Simulation summary

1. sodium metaphosphate (P2₁/c): Boltzmann equation in r2SCAN share of the lattice thermal conductivity that is tunnelling between modes at 300 K by the Boltzmann equation in r2SCAN 35.17 %, ratio of the lattice thermal conductivity in r2SCAN at 300 K in the best direction to that in the worst 1.53, lattice thermal conductivity in r2SCAN at 300 K in the worst direction 0.90 W/(m K), mean width of the phonons, as a share of their frequency, in r2SCAN at 300 K 4.4 %, mean lattice thermal conductivity at 300 K by the Boltzmann equation in r2SCAN 1.11 W/(m K)
2. Rb₂Sb₄S₇ (P2₁/c): r2SCAN+rVV10 density 4.00 g/cm³, energy above competing phases 6 meV/atom, cohesive energy 3.31 eV/atom